Y3MgC4 [Immm] by r²SCAN → width of the hyperbolic frequency range 0.00 eV, mean interband ε″ (800–2500 nm) 21
Li3Pd2Ga3 [R3m] by r²SCAN → width of the hyperbolic frequency range 0.00 eV, mean interband ε″ (800–2500 nm) 33
Rh7Pt3 [C2/m] by r²SCAN → width of the hyperbolic frequency range 0.00 eV, mean interband ε″ (800–2500 nm) 58
LaRuPtGe2 [P4/nmm] by r²SCAN → width of the hyperbolic frequency range 0.00 eV, mean interband ε″ (800–2500 nm) 34
CaMg4Au [Pmma] by r²SCAN → width of the hyperbolic frequency range 0.00 eV, mean interband ε″ (800–2500 nm) 41
Pd3Zn2In2 [C2/m] by r²SCAN → width of the hyperbolic frequency range 0.00 eV, mean interband ε″ (800–2500 nm) 24
Ti2Nb5Ru [Pbam] by r²SCAN → width of the hyperbolic frequency range 0.00 eV, mean interband ε″ (800–2500 nm) 50
Ca4Ni3Cu [Pmm2] by r²SCAN → width of the hyperbolic frequency range 0.00 eV, mean interband ε″ (800–2500 nm) 28
niobium(IV) oxide (NbO2) [I41/amd] by r²SCAN → width of the hyperbolic frequency range 1.16 eV, mean interband ε″ (800–2500 nm) 1.6
Y2Ir3GaSi4 [P-4m2] by r²SCAN → width of the hyperbolic frequency range 0.00 eV, mean interband ε″ (800–2500 nm) 33
Sr2Ga2Al [C2/m] by r²SCAN → width of the hyperbolic frequency range 0.00 eV, mean interband ε″ (800–2500 nm) 24
MoRh5Pt2 [Pbam] by r²SCAN → width of the hyperbolic frequency range 0.00 eV, mean interband ε″ (800–2500 nm) 106